DFT results

Task: estimate the r²SCAN result for the (111) surface of LiNb6Ir [Pm-3].
Answer: E_vac − E_F 3.54 eV

Task: estimate the r²SCAN result for the (103) surface of Fe2Ni [I4/mmm].
Answer: E_vac − E_F 4.71 eV

Task: estimate the r²SCAN result for the (01-12) surface of Sc6AlB8O3 [P-3m1].
Answer: E_vac − E_F 3.34 eV

Task: estimate the r²SCAN result for the (110) surface of La6In2B [Fm-3m].
Answer: E_vac − E_F 2.73 eV

Q: What does r²SCAN give for a Be₈Si₃(121) slab [No. 72]?
A: The E_vac − E_F is 4.58 eV.

Task: estimate the r²SCAN result for a Sc₄Hf₂Tc₃Al₃(0001) slab [No. 164].
Answer: E_vac − E_F 3.90 eV

Q: What does r²SCAN give for a ZrTaB₄(102) slab [No. 71]?
A: The E_vac − E_F is 3.94 eV.

Task: estimate the r2SCAN+rVV10 result for a RePt₂(0001) slab [No. 164].
Answer: E_vac − E_F 5.06 eV

Q: What does LDA give for the (110) surface of LiCd3 [Pm-3m]?
A: The E_vac − E_F is 4.29 eV.

Task: estimate the r2SCAN+rVV10 result for the (011) surface of Bi2Sb [Pmma].
Answer: E_vac − E_F 4.23 eV

Q: What does r²SCAN give for the (10-17) surface of Li3Ag2F4 [R-3m]?
A: The E_vac − E_F is 4.94 eV.

Task: estimate the r²SCAN result for the (103) surface of Pt5BeSi2 [P4/nmm].
Answer: E_vac − E_F 5.06 eV

Q: What does r²SCAN give for the (110) surface plane of tungsten monophosphide (WP) [No. 109]?
A: The E_vac − E_F is 4.71 eV.

Task: estimate the r²SCAN result for the (101) surface of orthorhombic NiGe [Pnma] (no spin).
Answer: E_vac − E_F 4.94 eV

Q: What does r2SCAN+rVV10 give for a Mo₂Tc(213) slab [No. 139]?
A: The E_vac − E_F is 4.28 eV.

Task: estimate the PBEsol result for a Ni₃ZnAlGe₅(100) slab [No. 71] (non-spin-polarized).
Answer: E_vac − E_F 4.62 eV

Task: estimate the r²SCAN result for a Mo₂Si(211) slab [No. 140].
Answer: E_vac − E_F 4.48 eV

Task: estimate the LDA result for the (105) surface of Ti2Ta [I4/mmm].
Answer: E_vac − E_F 4.12 eV

Task: estimate the r2SCAN+rVV10 result for the (001) surface of ZrPo3 [P21/m].
Answer: E_vac − E_F 4.76 eV

Q: What does r²SCAN give for a PrHg₆(102) slab [No. 123]?
A: The E_vac − E_F is 3.77 eV.

Task: estimate the PBEsol result for a K₄AgAu(100) slab [No. 97].
Answer: E_vac − E_F 2.16 eV

Q: What does r²SCAN give for a ZrNb₂SnH₆(109) slab [No. 139]?
A: The E_vac − E_F is 4.14 eV.

Q: What does r²SCAN give for a Pd₈Pt₂Ga(311̄) slab [No. 12]?
A: The E_vac − E_F is 5.00 eV.

Q: What does r²SCAN give for the (10-13) surface of BaAlGe [P63/mmc]?
A: The E_vac − E_F is 2.74 eV.

Task: estimate the r²SCAN result for a gamma-Nb₄N₃(100) slab [No. 139].
Answer: E_vac − E_F 3.10 eV

Q: What does r²SCAN give for a Ti₂Co₄BeSi(110) slab [No. 141]?
A: The E_vac − E_F is 4.37 eV.

Task: estimate the r2SCAN+rVV10 result for an Y₂NbC₂(011̄2) slab [No. 164].
Answer: E_vac − E_F 2.90 eV

Task: estimate the r²SCAN result for the (110) surface of Pt2Si [Fm-3m].
Answer: E_vac − E_F 5.25 eV
In the lab, Pt2Si (I4/mmm) shows a work function of 5.6 eV (approximate mid-value of reported values).

Q: What does PBEsol give for a Sc₄SbI₅(001) slab [No. 12]?
A: The E_vac − E_F is 3.55 eV.

Task: estimate the r²SCAN result for the (111) surface of L12 TiAl3 [Pm-3m].
Answer: E_vac − E_F 4.42 eV

Q: What does r²SCAN give for a Gd₂Fe₃Ni₇(100) slab [No. 65]?
A: The E_vac − E_F is 3.72 eV.

Task: estimate the r²SCAN result for a TiNiZn₂(211) slab [No. 225] (non-spin-polarized).
Answer: E_vac − E_F 4.28 eV